Simulation summary

[GGA-PBEsol] Si-doped m-HfO₂ (P21/c), 6.25 cat% Si, clamped to the polar phase's (111) plane at +3% biaxial strain, in its own lowest orientation, one quasi-random Hf30Si2O64 cell (remark: not checked against measurements): ε_r^S (static, mean) = 19.5, static permittivity normal to the film at fixed strain, with its long axis at about 55° to the film's normal, its twofold axis at about 55° to the film's normal and the normal within its obtuse angle = 19.6, ⟨ε_∞⟩ = 4.99, smallest principal component of the clamped static dielectric tensor = 15.8, intermediate principal component of the static permittivity tensor (clamped) = 20.7, largest principal static ε_r at constant strain = 22.0
[RPBE//rev-vdW-DF2] the reaction RuH(PF2)(PF3)* → Ru(PF2)(PF3)* + H* on Ru(0001) (remark: this method puts whole depositions too far uphill): reaction energy E_rxn, non-interacting separate adsorbates = 0.02 eV
[B3LYP-D4/C-PCM] second transition state in the aqueous cleavage of the Si-O bond of Si(NHSiH3)(OSiH3)(OH)-OSiH3 (a cluster model of silicon oxynitride) by F⁻, 3 further explicit waters, etchant at 1 mol/L, associative path; at this point: Si-O breaks: silicon–oxygen separation along the bond to the leaving group = 2.463 Å, absolute value of the imaginary frequency = 127 cm^-1
[RPBE on rescaled r2SCAN geometries] TaP (tantalum phosphide) [I4₁md], unsupported nanowire of diameter 1.2 nm with its axis along [100], made, 24 atoms per repeat, as Ta12P12, 300 K, current along the wire (remark: not checked against measurements; functionals differ widely on its moments; another spin state competes; the k-mesh may miscount a channel): conductance in the ballistic limit = 5.86 G₀, Sharvin conductance per unit area = 0.394 ×10¹⁵ S/m², ratio of ballistic conductance per cross-sectional area to that of the bulk = 7.81, conductivity normalised by its bulk value at the same constant τ = 3.83, majority-spin ballistic conductance fraction G_maj/(G_maj + G_min) = 57 %
[r2SCAN+rVV10] adsorbed NH₃ on a bare α-MoO₃ (010) surface, coverage 0.77 per nm², intact: shortest non-bonded adsorbate N to surface Mo distance = 3.54 Å, largest N-H bond length change upon adsorption = 0.001 Å
[ωB97M-V//ωB97X-D3(BJ)] PtF₂⁻(g) → PtF(g) + F⁻(g) (remark: not checked against measurements): reaction energy for dissociation at 0 K = 4.20 eV
[ωB97M-V//ωB97X-D3(BJ)] gaseous RuMe3⁻, singlet, anion of: trimethylruthenium: singlet–triplet splitting ΔE_ST (triplet minus singlet, no ZPE) = 0.37 eV
[HSE] oxygen interstitial near the heterointerface of an amorphous Al₂O₃ film on amorphous InGaZnO₄, 0.5 Å into the amorphous InGaZnO4 from interface 1, bonded to 1 O at charge +2, bonded to 2 Ga + 1 Zn at charge -2 (remark: one site in one model; a metastable level; the glass itself may hold the carrier; includes a wider rearrangement of the stack; the defect moves or rebonds away from this site; this method missed its lab check): E(0/-1) − E_V, with E_V of amorphous InGaZnO₄ = 1.96 eV, (0/-1) charge transition level below the CBM of amorphous InGaZnO₄ = 0.66 eV, E(0/-1) − E_V, with E_V of amorphous Al₂O₃ = 1.57 eV, (0/-1) charge transition level below the CBM of amorphous Al₂O₃ = 3.87 eV
[r2SCAN+rVV10] clean W(110) surface, reaction C5H13O2Si* + H2 → C5H14O2Si + H* at a full inhibitor layer of trimethoxy(propyl)silane (bound by Si(nPr)(OMe)3 → SiC5H13O2* + CH2O* + ½ H2; 2.0 per nm²), 1.48 nm² cell (remark: this method missed its lab check on layers' densities and losses; the reference surface relaxed to a lower form): E(adsorbed products) − E(separated reactants) = -0.39 eV, ΔE_rxn (separated reactants → separated products) = 1.38 eV, gaseous product desorption energy = 1.77 eV
[ωB97M-V//ωB97X-D3(BJ)] TiH₂F₂⁺(g) dissociating from its rearranged geometry to TiHF₂⁺(g) and H(g) (remark: not checked against measurements): reaction energy for dissociation at 0 K = 3.31 eV
[r²SCAN] corundum (Al₂O₃), carbon in an interstitial position (Cᵢ), net spin 0 μB at charge +4 and 1 μB at charge +3, in a metastable form at charge +4 (remark: the same atoms are lower as another defect; an unsure charge correction; this method missed its lab check): (4+/3+) thermodynamic transition level above the valence band edge = 0.96 eV, (4+/3+) thermodynamic transition level below the conduction band edge = 6.19 eV
[B2GP-PLYP-D3(BJ)//ωB97X-D3(BJ)] the gas-phase dissociative ionization e⁻ + NbF5(CO) → NbF4(CO) + F⁺ + 2 e⁻ (remark: not checked against measurements): thermodynamic threshold energy at 0 K = 22.65 eV
[HSE] MgO (magnesium oxide), sulfur substituting for oxygen (S_O), in its lowest form at each charge (remark: not checked against measurements): ΔE^f (q = 0, hydrostatic, ΔV/V_0 = -1.5%) = 266 meV, ΔE^f (q = 0, hydrostatic, ΔV/V_0 = +1.5%) = -259 meV, strain-induced change in formation energy of the defect in charge state 0, most favourable orientation, (001) biaxial strain of -2% = 523 meV, strain-induced change in formation energy of the defect in charge state 0, most favourable orientation, (001) biaxial strain of +2% = -433 meV, strain-induced shift in formation energy for the lowest-energy defect orientation, uniaxial stress along [110], -1% strain, q = 0 = 116 meV, strain-induced shift in formation energy for the lowest-energy defect orientation, uniaxial stress along [110], +1% strain, q = 0 = -112 meV
[r2SCAN molecular dynamics] aminated monoclinic HfO2(001), with 3.8 bridging NH2 and 3.8 bridging OH per nm², recoil ejection of NH2 from the surface, kick along the outward normal to the group NH2 as a whole, which has 2 N-Hf bonds to the surface and whose N lies 0.82 Å below the highest atom, 1.06 nm² cell at 0 K, one trajectory after a recoil of 5.858 eV: net restoring force F acting on the recoiling NH₂ at 6.54 fs = 3.08 eV/Å, net restoring force F acting on the recoiling NH₂ at 13.57 fs = 3.02 eV/Å, net restoring force F acting on the recoiling NH₂ at 22.39 fs = 2.25 eV/Å, net restoring force F acting on the recoiling NH₂ at 34.17 fs = 1.41 eV/Å, net restoring force F acting on the recoiling NH₂ at 50.67 fs = 0.50 eV/Å, net restoring force F acting on the recoiling NH₂ at 70.17 fs = 0.21 eV/Å
[r2SCAN+rVV10//rev-vdW-DF2] SiClCH3* → CH3* + SiCl* on Si-terminated C54-TiSi2(111) (remark: the same calculation in rev-vdW-DF2 missed its lab check): intrinsic activation energy of the surface step, from the adsorbed reactant = 1.39 eV
[PBEsol + defect scattering theory] Ir [Fm3̄m], phosphorus in an interstitial position (Pᵢ) (remark: spin-orbit coupling would change it): Δρ_0/c in the dilute limit = 4.62 μΩ cm per at.%
[detailed balance with unit sticking on RPBE//rev-vdW-DF2] Cl atom adsorbed on the Mo(110) surface (remark: the same calculation in rev-vdW-DF2 missed its lab check on binding energies): lg(k_des/s⁻¹) at T = 200 °C = -25.8, lg(k_des/s⁻¹) at T = 300 °C = -18.8, lg(k_des/s⁻¹) at T = 400 °C = -13.8
[ωB97M-V//r2SCAN+rVV10] amorphous TiO₂ with 4.1×10¹⁴ OH/cm², reaction C4H10O3P* + H2O → BuPO3H2 + OH* at a full inhibitor layer of butylphosphonic acid (bound by BuPO3H2 + OH* → PC4H10O3* + H2O; 3.4 per nm²), 1.46 nm² cell (remark: r2SCAN+rVV10 missed its lab check on layers' densities and losses; one patch of a glass that a learned potential made): E(adsorbed products) − E(separated reactants) = 1.15 eV, ΔE_rxn (separated reactants → separated products) = 1.67 eV, gaseous product desorption energy = 0.52 eV
[PBE0-D3(BJ)] gaseous MoCl5I: permanent dipole moment = 1.07 D, HOMO energy level = -8.19 eV, calculated energy difference between the LUMO and the HOMO = 2.46 eV, ZPE = 19.0 kJ/mol, entropy at 298 K and standard pressure = 446 J/(mol K), harmonic frequency of the mode with the highest IR intensity = 387 cm^-1
[LC-ωPBE-D3(BJ)/SMD//B3LYP-D4] aqueous cleavage of the Si-Cl bond of Si(OSiH3)2(OH)-Cl (a cluster model of SiO2 with leftover Cl) by HF, 3 further explicit waters, etchant at 1 mol/L, associative path (remark: this method missed its lab check; the change with temperature is unreliable): decadic logarithm of the Eyring–Polanyi rate per bond in s⁻¹ at 80 °C with etchant at 1 mol dm⁻³ = 4.1
[GGA-PBEsol] hexagonal Pd2Ge [P-62m], r2SCAN structure: G/A (ballistic) across (0001) = 0.521 ×10¹⁵ S/m², G/A (ballistic) across (101̄0) = 0.387 ×10¹⁵ S/m², G/A (ballistic) across (112̄0) = 0.389 ×10¹⁵ S/m², G/A (ballistic) across (101̄1) = 0.478 ×10¹⁵ S/m²
[r²SCAN] amorphous InGaZnO₄ (a-InGaZnO₄), O atom (bonded to 2 In and 2 Ga; 2.54 Å from the defect) at an O vacancy (charge +2; the missing O was bonded to 1 In, 1 Ga and 1 Zn; nearest metals Ga at 2.3 Å, In at 2.5 Å, Zn at 2.7 Å, Ga at 2.7 Å and Ga at 3.2 Å) (remark: not checked against measurements; a learned potential made the glass; without the cell's charged background, about 0.2 eV higher per unit of positive charge; with the core hole its sign may differ): initial-state contribution to the O 1s binding energy shift from the average over O atoms in the defect-free film = 0.89 eV, O 1s binding energy shift in the initial-state approximation, relative to the same atom without the defect = 0.39 eV
[r2SCAN+rVV10] F-terminated Si₀.₅Ge₀.₅(100)-(2×1) surface with one F per dimer atom, etch step (*Ge)2SiF2 + HF(g) → (*Ge)SiF3 + *GeH (HF breaking the Si-Ge back bond; once the site has reacted with 1 F2), at a site where one Si atom starts bonded to F at 1.58, F at 1.59, Ge at 2.37, Ge at 2.37 Å, 1.22 nm² cell (remark: this method missed its lab check on barriers; one random arrangement of the alloy): E_a from the adsorbed state = 1.38 eV, E_TS relative to the separated reactants = 0.84 eV, reverse activation energy = 1.97 eV
[PBEsol (partly with r2SCAN force constants) + T-matrix and Boltzmann transport] c-In₂O₃, zinc substituting for indium (Zn_In), C2-symmetric In site, charge -1, no free-carrier scattering, 1e20 defects/cm³ (remark: the same calculation in r2SCAN missed its lab check on dopants that give free carriers; the defect's scattering is probably a little low): mode-averaged phonon-defect scattering rate at ν = 0.5 THz = 0.017 ns⁻¹, mode-averaged phonon-defect scattering rate at ν = 1 THz = 0.25 ns⁻¹, mode-averaged phonon-defect scattering rate at ν = 1.5 THz = 1.2 ns⁻¹, mode-averaged phonon-defect scattering rate at ν = 2 THz = 3.4 ns⁻¹, mode-averaged phonon-defect scattering rate at ν = 3 THz = 12 ns⁻¹, mode-averaged phonon-defect scattering rate at ν = 4 THz = 19 ns⁻¹
[optB88-vdW//rev-vdW-DF2] elementary step SiClI* + * → SiCl* + I* on CoSi₂(111) with Si termination (remark: not checked against measurements): reaction energy E_rxn, non-interacting separate adsorbates = -0.20 eV
[B2GP-PLYP-D3(BJ)//ωB97X-D3(BJ)] e + GaOI → I + GaO+ + 2e (dissociative ionization, gas phase) (remark: not checked against measurements): thermodynamic threshold energy at 0 K = 12.67 eV
[r2SCAN-D4/SMD//B3LYP-D4] breaking of the Si-N bond in a cluster model of SiCN, Si(NH₂)₃-NHCH₃, on reaction with H₃PO₄ in the aqueous phase, 3 further explicit waters, etchant at 1 mol/L, associative path (remark: this method missed its lab check; the change with temperature is unreliable; probably overstates the barrier, as another protonated group would leave first; ωB97M-V's Si-N barriers are far below those from measured etch rates): decadic logarithm of the Eyring–Polanyi rate per bond in s⁻¹ at 80 °C with etchant at 1 mol dm⁻³ = 5.6, decadic logarithm of the Eyring–Polanyi rate per bond in s⁻¹ at 160 °C with etchant at 1 mol dm⁻³ = 7.1
[PBE0-D3(BJ)//ωB97X-D3(BJ)] gas-phase ion-pair formation e⁻ + GaMe2(PH3) → GaMe(PH3)⁺ + CH3⁻ + e⁻ (remark: not checked against measurements): thermodynamic threshold energy at 0 K = 8.54 eV
[HSE] interstitial O near the interface of amorphous SiO2 on amorphous InGaZnO4 (model 2), 1.1 Å into the amorphous InGaZnO4 from interface 2, bonded to 2 In + 1 Zn at charge +2, bonded to 2 In + 1 Zn at charge -2 (remark: one site in one model): spin-only total magnetic moment of the supercell, charge state -2 = 0.00 Bohr magnetons, shortest bond length of the O atom, to Zn, charge state -2 = 1.946 Å, IAO charge on the oxygen atom (q = -2) = -0.99 e
[transition-state theory on r2SCAN-D4//PBE0-D3(BJ) with Lindemann falloff] gas-phase reaction AlH2(Me-amd) → AlH + HMe-amd, HMe-amd: N,N'-dimethylacetamidine, Me-amd: N,N'-dimethylacetamidinate (remark: the same calculation in ωB97M-V missed its lab check on main-group rates; the saddle lies below the separated products; a bond opens before this saddle, over an unknown barrier): log10(k_max / s⁻¹) at 300 °C in 100 Pa N₂, with k_max an upper bound on the rate constant = -12.6
[scalar-relativistic PBE0] pair of neutral Cd and Re atoms in vacuum, lowest electronic state found, spin-unrestricted (remark: unlike r2SCAN's): net unpaired electron count at an internuclear distance of 0.7 Å = 1
[PBE0-D3(BJ)//ωB97X-D3(BJ)] gas-phase dissociative ionization e⁻ + TiF2(NMe2) → TiF(NMe2)⁺ + F + 2 e⁻ (remark: not checked against measurements): thermodynamic threshold energy at 0 K = 12.93 eV